Q: What does DFT (PBEsol) give for a (11-20) film of LuB2 (about 10 Å thick, with Y for the outermost Lu)?
A: The mean distance to the nearest neighbour is 2.025 Å, the height between the outermost atoms is 8.508 Å and the distance from a replaced site to the nearest atom of the rest of the film is 2.718 Å.